compound & symmetry & method & calculated band gap [eV] \\
\hline
monoclinic Ag2Te2Se & C2/m, No. 12 & r2SCAN & 0.00 \\
Cd6Te5Se & P31m & r2SCAN50 & 3.61 \\